When Zr at the coincidence interface of Mo(110) with Ti-terminated TiN(111) (one solute atom per 0.98 nm², matched at 14:13 surface cells, rotated by 0.8°, TiN strained by 0.2% and -2.7%) is calculated with r2SCAN meta-GGA (remark: not checked against measurements; an idealized interface, with no sites tried inside the TiN), the free-surface segregation energy from a substitutional site in bulk Mo (negative if bound) (solute on the TiN fracture surface) is 0.65 eV. We ran r2SCAN meta-GGA on Mg solute atom at a CSL interface of Mo(110) and Ti(0001) (one solute atom per 1.05 nm², matched at 15:14 surface cells, rotated by 0.4°, Ti strained by 1.4% and -0.6%) (remark: not checked against measurements; an idealized interface, with no sites tried inside the Ti; the partner has distorted; a lower, rearranged form isn't counted; the host has moments that may be an artifact) and found that its free-surface segregation energy from a substitutional site in bulk Mo (negative if bound) (solute on the Ti fracture surface) is -1.15 eV. When Ga at the Σ5 (001) twist grain boundary in bcc Mo (one solute atom per 0.99 nm²) is calculated with r2SCAN meta-GGA (remark: not checked against measurements), the free-surface segregation energy from a substitutional site in bulk Mo (negative if bound) (solute left where the cleavage finds it) is -1.59 eV. When Re solute at the Mo(110)∥BLG coincidence-lattice interface (one solute atom per 1.12 nm², matched at 16:22 surface cells, rotated by 6.2°, graphene strained by -0.1% and -2.6%) is calculated with r²SCAN+rVV10 (remark: not checked against measurements; an idealized interface, with no sites tried inside the graphene), the free-surface segregation energy from a substitutional site in bulk Mo (negative if bound) (solute on the graphene fracture surface) is 7.62 eV. When Ag at the coincidence interface of Mo(110) with Ta-terminated WC-type TaN(0001) (one solute atom per 1.05 nm², matched at 15:14 surface cells, rotated by 0.4°, TaN strained by 1.4% and -0.7%) is calculated with r2SCAN meta-GGA (remark: not checked against measurements; an idealized interface, with no sites tried inside the TaN; the host has moments that may be an artifact), the free-surface segregation energy from a substitutional site in bulk Mo (negative if bound) (solute on the Mo fracture surface) is -1.92 eV.